First-principles data

Ti₃AuN (Pm-3m) was studied in r2SCAN+rVV10, where its density of states within about 0.4 eV of the Fermi level equals 0.647 states/eV per atom, its spin polarisation near the Fermi level equals 38.87 % and its largest spin moment on one atom equals 0.265 μB.
A neutral Ag vacancy in AgBGeO4 (I-4) (28-atom cell, from the pure elements) was studied in PBEsol+D3(BJ) (remark: doubtful: it includes the strain energy of another functional's geometry), where its formation energy equals 0.46 eV.
Within rev-vdW-DF2, Zr₄InN (P2/m) (remark: doubtful: the average over energy may be far from the value at the Fermi level itself, and can even change the other way) is found to have a density of states within about 0.4 eV of the Fermi level of 0.750 states/eV per atom.
Within HSE06, strontium indate (SrIn₂O₄) (Fd-3m) is found to have a theoretical band gap of 3.33 eV. Experiment gives SrIn2O4 (tunnel structure, Pnma) a band gap of 3.6 eV.
A Ga_Y[0] center (8-fold site) in Y₁₀Ga₃As₃ (P-62m) (32-atom simulation cell, with respect to the elemental phases) was studied in r2SCAN+D3(BJ), where its formation energy equals 0.92 eV.
Within r2SCAN, the (100) surface of WGeAs (C2/m) (t_film = 12.0 Å) is found to have a theoretical band gap of 0.00 eV.
Within GAM, a Ga_B center in ZrCo₂BSi (I4mm) (1 of 5 replaced) is found to have a density of states within about 0.4 eV of the Fermi level of 0.608 states/eV per atom.
CaMg₂Pd₉ (P4/mmm) was studied in PBEsol, where its density of states within about 0.4 eV of the Fermi level equals 0.827 states/eV per atom.